First-principles data

According to DFT (PBE), the (100) R-Nb2O5 surface (19.4 Å film) has an E_vac − E_CBM of 4.4 eV. Experiment gives Nb2O5 (phase not stated) an electron affinity of 4.33 eV.